Calculated properties

According to HSE06, N on O's site next to interstitial H in HfO2 [Pca21] (charge +1, spin 1/2, on the O site with 3 Hf at a mean 2.10 Å, about C1 symmetry, nucleus: Hf with 6 O at 2.05 to 2.20 Å, 1 N at 2.13 Å and 1 H at 2.56 Å, 2.13 Å from the atom with the most spin) (remark: this charge is never the stable one; the electron may be partly the host's own) has a spin density integrated over the atom's Voronoi cell of -0.006 electrons, a spin-up minus spin-down s occupation in the atom's PAW sphere of -0.001 electrons and a d-orbital spin population in the atom's PAW sphere of -0.005 electrons. At the PBEsol on HSE06 geometries level, Zr-site Y next to Zr-site Si (Y_{Zr}–Si_{Zr}) in monoclinic zirconium(IV) oxide [P21/c] (charge 0, spin 1/2, about C1 symmetry, nucleus: Y with 7 O at 2.14 to 2.39 Å, part of the defect, 4.01 Å from the atom with the most spin) (remark: a lower, rearranged state exists) shows a spin density integrated over the atom's Voronoi cell of 0.000 electrons.